{"formula": "Au2CoInSn", "sg": "P3m1", "xc": "PBE", "formation energy [eV/atom]": 0.11}
{"formula": "CdSe2Sn", "sg": "P4/nmm", "xc": "MACE-MPA-0 (machine-learned potential)", "remark": "doubtful: it includes the strain energy of another functional's geometry", "formation energy [eV/atom]": -0.27}
{"formula": "Ni3O8Sr2Zr2", "sg": "I4/mmm", "xc": "PBEsol", "formation energy [eV/atom]": -1.99}
{"formula": "Co2Ru2TaW", "sg": "Imm2", "xc": "PBEsol", "formation energy [eV/atom]": 0.00}
{"formula": "C3Pb2Sn", "sg": "Imm2", "xc": "r2SCAN", "remark": "doubtful: it includes the strain energy of another functional's geometry", "formation energy [eV/atom]": 1.13}
{"formula": "NbRh", "sg": "P4/mmm", "xc": "PBEsol", "remark": "doubtful: it includes the strain energy of another functional's geometry", "formation energy [eV/atom]": -0.42}
{"formula": "Mg3MnZn2O6", "sg": "P3m1", "xc": "PBEsol", "remark": "not the ground state", "formation energy [eV/atom]": -2.01}
{"formula": "IrPdSi", "sg": "P-62m", "xc": "PET-OMat-S (machine-learned potential)", "formation energy [eV/atom]": -0.56}
{"formula": "ReSnTe4", "sg": "P-6m2", "xc": "vdW-DF-cx", "remark": "doubtful: it includes the strain energy of another functional's geometry", "formation energy [eV/atom]": 0.19}
{"formula": "Ag5InSn2", "sg": "Pmm2", "xc": "PBE", "formation energy [eV/atom]": 0.01}
{"formula": "Pb3Ti2ZrO9", "sg": "P4/mmm", "xc": "MACE-MPA-0 (machine-learned potential)", "formation energy [eV/atom]": -2.45}
{"formula": "CuTaO3", "sg": "R-3c", "xc": "PBEsol", "formation energy [eV/atom]": -2.07}
{"formula": "HfRu2N3", "sg": "P-3m1", "xc": "r2SCAN+rVV10", "remark": "doubtful: it includes the strain energy of another functional's geometry", "formation energy [eV/atom]": -0.43}
{"formula": "Ag2O4PbPd", "sg": "I-4m2", "xc": "LDA", "remark": "doubtful: it includes the strain energy of another functional's geometry", "formation energy [eV/atom]": -0.53}
{"formula": "C2N4Nb3W3", "sg": "Cm", "xc": "optB88-vdW", "remark": "doubtful: it includes the strain energy of another functional's geometry", "formation energy [eV/atom]": -0.73}
{"formula": "CuInO2", "sg": "P4mm", "xc": "PBE", "remark": "doubtful: it includes the strain energy of another functional's geometry", "formation energy [eV/atom]": -0.69}